formula; symmetry; system; theory; remark; result
AgPd14Cr; P4/mmm, No. 123; In dopant on a Pd site (In_Pd) (site 1 of 5), 1 in every 28 substituted; hybrid DFT (HSE06); -; "density of states within about 0.4 eV of the Fermi energy 0.566 states/eV per atom; spin polarisation of the electronic states near the Fermi level 53.26 %; largest atomic spin magnetic moment 3.701 Bohr magnetons"
AlCr3Nb2; R-3m, No. 166; In dopant on an Al site (In_Al), 1 in every 4 substituted; DFT-LDA; -; density of states within about 0.4 eV of the Fermi energy 0.697 states/eV per atom
Sn4ZnCu3Sr2; C222, No. 21; In dopant on a Sn site (In_Sn) (site 1 of 3), 1 in every 12 substituted; DFT (r2SCAN); -; density of states within about 0.4 eV of the Fermi energy 0.341 states/eV per atom
Pd2PtTi; P4/mmm, No. 123; -; hybrid DFT (HSE06); doubtful: the average over energy may be far from the value at the Fermi level itself, and can even change the other way; density of states within about 0.4 eV of the Fermi energy 0.368 states/eV per atom
Cr3B2; P4/mbm; neutral H interstitial, 30-atom cell; WC; -; density of states within about 0.4 eV of the Fermi energy 0.772 states/eV per atom
V3S4; P63/m; Cl substituting for S (4-fold site), 12.5% Cl; hybrid DFT (HSE06); -; density of states within about 0.4 eV of the Fermi energy 0.155 states/eV per atom
Y2Ge; P31m, No. 157; As dopant on a Ge site (As_Ge) (site 2 of 2), 1 in every 9 substituted; hybrid DFT (HSE06); -; density of states within about 0.4 eV of the Fermi energy 0.857 states/eV per atom
ordered CoIn0.25Al0.75; Pmmm, No. 47; -; DFT (r2SCAN); -; density of states within about 0.4 eV of the Fermi energy 0.537 states/eV per atom
Ca2AuCu; P4/mmm; Zn substituting for Cu, 1 in 8; DFT (PBEsol); -; density of states within about 0.4 eV of the Fermi energy 0.639 states/eV per atom
Cu3AlTe4; P-43m; -; r²SCAN+rVV10; -; density of states within about 0.4 eV of the Fermi energy 0.463 states/eV per atom
Ta3Sn; Pm-3n; Mg substituting for Sn, 1 in 8; DFT (PBEsol); -; density of states within about 0.4 eV of the Fermi energy 1.058 states/eV per atom
Pd6YSb4; P-6m2, No. 187; P dopant on a Sb site (P_Sb) (6-fold site), 1 in every 12 substituted; DFT (r2SCAN); -; density of states within about 0.4 eV of the Fermi energy 0.422 states/eV per atom
V2NiS4; P-1, No. 2; Ti dopant on a vanadium site (Ti_V), 1 in every 10 substituted; hybrid DFT (HSE06); doubtful: the cell isn't fully relaxed; density of states within about 0.4 eV of the Fermi energy 0.291 states/eV per atom
Sn4AgNi2; R-3m, No. 166; -; DFT (r2SCAN); -; density of states within about 0.4 eV of the Fermi energy 0.347 states/eV per atom
paramontroseite VO2; Pnma; Sn substituting for V, 1 in 8; hybrid DFT (HSE06); doubtful: the cell isn't fully relaxed; "density of states within about 0.4 eV of the Fermi energy 0.000 states/eV per atom; net spin magnetic moment per cell 7 Bohr magnetons; largest atomic spin magnetic moment 0.881 Bohr magnetons"
MoTi4HfN6; C2/m, No. 12; neutral O interstitial (O_i), periodic cell with 36 atoms; DFT (PBEsol); -; density of states within about 0.4 eV of the Fermi energy 0.371 states/eV per atom
AlPd3Sc2; P-3m1, No. 164; -; HSEsol; -; density of states within about 0.4 eV of the Fermi energy 0.426 states/eV per atom
Al3Cu2Ag3; P3m1, No. 156; neutral vacant Al site (Va_Al) (next to 6 Ag and 6 Al), periodic cell with 32 atoms; hybrid DFT (HSE06); -; density of states within about 0.4 eV of the Fermi energy 0.247 states/eV per atom
Hf2ZrNi; P4/mmm; Pd substituting for Ni, 1 in 8; DFT (r2SCAN); -; density of states within about 0.4 eV of the Fermi energy 0.915 states/eV per atom
MnMoV2; P4/mmm, No. 123; -; AM05; -; density of states within about 0.4 eV of the Fermi energy 0.645 states/eV per atom
ordered In0.625Ga0.375Te; I4/mmm, No. 139; -; BLYP; -; density of states within about 0.4 eV of the Fermi energy 0.419 states/eV per atom
NiZrP2; P4/nmm; Sb substituting for P (8-fold site), 1 in 16; DFT (r2SCAN); -; density of states within about 0.4 eV of the Fermi energy 0.473 states/eV per atom
ZnFeTi4; P4/mmm, No. 123; neutral vacant Fe site (Va_Fe), periodic cell with 24 atoms; optB86b-vdW; -; density of states within about 0.4 eV of the Fermi energy 0.905 states/eV per atom
Ta3B4; Immm; In substituting for Ta (7-fold site), 16.7% In; HISS; -; density of states within about 0.4 eV of the Fermi energy 0.172 states/eV per atom